interstitial O near the interface of SiO2 on Si0.75Ge0.25(001) strained to Si, 1.9 Å into the amorphous SiO2 from interface 1, bonded to 1 Ge + 2 Si at charge +1, bonded to 2 Si at charge -2
functional: HISS
remark: one site in one model; shallow levels aren't counted
q (E_VBM ≤ E_F ≤ E_CBM, Si0.75Ge0.25): 0.00 e